* chalcopyrite CdSiAs2: WC volume 24 A^3/atom